First-principles data

According to r2SCAN with HSE06 band edges, the Co(Li) defect in orthorhombic K₂LiAlP₂ (Ibam) (remark: further charges may be stable) has a zero-phonon transition energy for electron capture by the q = +1 defect of 1.73 eV, an E_rel (e⁻ capture at q = +1) of 0.47 eV, an average vibrational quantum for electron capture by a centre of charge +1 of 20 meV, a lower-bound estimate of the Huang–Rhys parameter S for electron trapping in charge state +1 of 24.0, a classical barrier height E_b for radiationless electron capture at defect charge +1 of 0.84 eV and a PL peak position for radiative electron capture by the +1 charge state of 1.26 eV.
According to r2SCAN with HSE06 band edges, the V(Mg) defect in tetragonal MgGa₂GeN₄ (I-42m) has an emission FWHM at room temperature for electron capture in charge state -1 of 0.49 eV.
According to r2SCAN+rVV10 with HSE06 band edges, the N(Se) defect in cubic Mg₃HgSe₄ (P-43m) (in the growth that favours it most) (remark: further charges may be stable) has a defect formation energy of the +3 charge state for E_F at the valence band edge of 2.87 eV, a defect formation energy of the +1 charge state for E_F at the valence band edge of 3.42 eV, a defect formation energy of the 0 charge state for E_F at the valence band edge of 3.91 eV and a defect formation energy of the -1 charge state for E_F at the valence band edge of 4.44 eV.
According to DFT-r2SCAN, monoclinic Sr₃Zn₂In₄(100) (C2/m) (terminated by a half layer of Sr, with In beneath) has a work function of 2.6 eV.